First-principles data

Task: estimate the DFT-LDA result for a two-dimensional (2D) nanosheet of plumbous chloride (PbCl2) (180°-twisted bilayer, Cl-on-Cl stacking).
Answer: E_vac − E_CBM 4.40 eV

Task: estimate the HSE06 hybrid DFT result for ordered Si0.5Ge0.5O2 [Pmma, no. 51] (SL with (m, n) = (2, 2)).
Answer: calculated Eg 6.22 eV

Q: What does rev-vdW-DF2 give for a sheet of BSb (two layers, parallel, Sb over B) (remark: doubtful)?
A: The interlayer binding energy of the bilayer is 0.508 J/m².

Q: What does DFT-LDA give for TiNbCN [P3m1, no. 156]?
A: The average DOS within approximately ±0.4 eV of the Fermi level is 0.302 states/eV per atom.